Computed values

| Formula | Symmetry | System | Functional | Remark | Result |
|---|---|---|---|---|---|
| ZrIrP | Pnma | - | GAM | - | calculated band gap 0.00 eV |
| ordered AgGaS0.5Te1.5 | C2 | S_Te^× defect (site 1 of 2), 32-atom cell | r2SCAN | - | mean outward shift of the defect site's first shell of neighbours -0.228 Å; largest shift of a host atom 0.293 Å |
| thortveitite-type indium pyrosilicate | - | W_Si defect, 25% W | r2SCAN+rVV10 | - | net spin moment of the cell 1.969 μB; largest spin moment on one atom 0.864 μB |
| Ta2Co2AlSb | I-42d | V_Al^× defect, 24-atom cell | LDA | - | calculated widest gap near the Fermi level 0.358 eV; calculated gap between filled and empty levels 0.000 eV |
| ordered Cd0.4Hg0.6Se0.2Te0.8 | C2 | - | Stillinger-Weber (force field) | - | transverse speed of sound in a polycrystal 1.562 km/s; elastic Debye temperature 163.2 K |
| Ti6Co7Al16 | Fm-3m | Cu_Co defect (site 1 of 2), 1 in 7 | PBEsol | - | lattice constant a 11.70 Å; mean distance from the doped site to its 8 nearest neighbours 2.459 Å; change in volume per atom 1.081 % |
| Ba2HfMoO6 | Fm-3m | neutral Hf vacancy, 40-atom cell | AM05 | - | density of states within about 0.4 eV of the Fermi level 0.228 states/eV per atom; spin polarisation near the Fermi level -2.54 %; net spin moment of the cell 0.580 μB; largest spin moment on one atom 0.272 μB |
| double perovskite Ca2AlTaO6 | - | F_O defect (site 1 of 3), 1 in 24 | PBEsol | - | substitution energy 1.62 eV |
| ordered Cs1.5K0.5AgSb0.5As0.5 | Pm | - | r2SCAN | doubtful | electron effective mass 0.51 m_e |
| TlMnAsI6 | P312 | Mn_i^× defect, 27-atom cell, from the pure elements | HSE06 | - | formation energy -0.98 eV |
| Cu2ZnSnO4 | C2/m | Ga_Zn defect, 1 in 4 | PBEsol | - | substitution energy -0.25 eV |
| TiNbPdZn | P4mm | (110) surface, 4.0 Å film | HSE06 | - | calculated band gap 0.00 eV |
| ScSeCl | - | neutral Se vacancy in a sheet, 36-atom cell | PBEsol | - | work function 4.66 eV |
| LaZnGa3 | P2_1/m | (0 0 1) face, 11.4 Å film | PBEsol | - | surface energy 1.04 J/m2 |
| W2Ru3Co3 | P-6m2 | - | HSE06 | - | density of states within about 0.4 eV of the Fermi level 0.456 states/eV per atom |
| Hf2Ni4ZnIn | P-3m1 | - | MACE-MPA-0 (machine-learned potential) | - | lowest optical phonon at the zone centre (negative if imaginary) 76.87 cm⁻¹ |
| cadmium(II) selenide | Fm-3m | Ag_Cd defect, 1 in 16 | r2SCAN+D3(BJ)-ATM | - | substitution energy 1.52 eV |
| Ti6MoCu | I4/mmm | (100) surface, 6.4 Å film | HSE06 | - | calculated band gap 0.00 eV |
| Sc5Ge3 | P6_3/mcm | - | optB88-vdW | - | density of states within about 0.4 eV of the Fermi level 0.682 states/eV per atom |
| InAl2Sb3 | C2 | - | HSE06 | - | calculated band gap 1.54 eV |
| TiWCu | - | (100) thin film, about 8 Å thick (on the ordered crystal's own axes), with Ni for the outermost Cu | PBEsol | - | density of states within about 0.2 eV of the Fermi level 0.961 states/eV per atom |
| H2MnOCl2 | Pnma | (1 0 0) face, 13.3 Å film | PBEsol | - | surface energy 0.20 J/m2 |
| Ni2GeO4 | Fd-3m | Li substituting for Ge, 1 in 4 | r2SCAN+rVV10 | - | net spin moment of the cell 13 μB; largest spin moment on one atom 1.590 μB |
| MgGa2SiAs4 | I-42m | (1 0 0) face, 14.4 Å film | PBEsol | - | calculated band gap 0.00 eV |
| orthorhombic thallium monobromide | - | V_Tl^× defect, 24-atom cell, Br-rich | HSE06 | doubtful: it includes the strain energy of another functional's geometry | formation energy 0.37 eV |
| ordered Cd0.25Zn0.75Se0.5Te0.5 | Cm | (0 1 0) face, 6.3 Å film | HISS | - | calculated band gap 3.12 eV |
| ZrHfTa3Co | I4/mmm | - | r2SCAN | - | calculated band gap 0.00 eV |
| Sn2Ge9Si | Cm | Pb_Sn defect (next to 4 Ge), 1 in 4 | PBEsol | doubtful: it relaxed to a cell whose proportions differ from the given one's by over 8% | density of states within about 0.4 eV of the Fermi level 0.088 states/eV per atom |
| TaW4Mo4 | I4/mmm | (100) surface, 9.5 Å film | PET-OMat-S (machine-learned potential) | - | surface energy 3.49 J/m2 |
| PtTe | R-3m | I_Te defect, 1 in 26 | optB86b-vdW | - | density of states within about 0.4 eV of the Fermi level 0.441 states/eV per atom |
| Bi4SnSiO10 | Cm | - | HSE06 | - | calculated band gap 3.66 eV |
| MgHfSn2 | R-3m | (10-10) surface, 4.8 Å film | HSE06 | doubtful: it includes the strain energy of another functional's geometry | surface energy 0.81 J/m2 |